compound  symmetry  system  functional  remark  result
Y3Ni2Cu  #123  -  hybrid DFT (HSE06)  -  calculated bandgap energy 0.0 eV
Rb2KBr3  #164  -  DFT (r2SCAN)  -  enthalpy of formation -2.1 eV/atom
MgCdS2  P1  -  DD-r2SCANH  -  calculated bandgap energy 3.7 eV
AgFeS2  #82  -  PBEsol+SOC  -  highest spin moment of any atom 3.142 μ_B; maximum absolute m_orb over all atomic sites 0.043 μ_B
CsInTe  #156  -  AK13  -  CBM effective mass 0.46 m_0
Ni2CuAl  I4/mmm  +1% biaxial strain in the (001) plane  PET-OMat-S (machine-learned potential)  without LO-TO splitting  top zone-centre optical mode 321 cm^-1
MgSnN2  #33  -  DFT (r2SCAN)  doubtful: two programs disagree under PBEsol  enthalpy of formation -0.5 eV/atom
Sc4S  #166  at 0.5 GPa  HISS  -  cell volume per atom 23 Å³/atom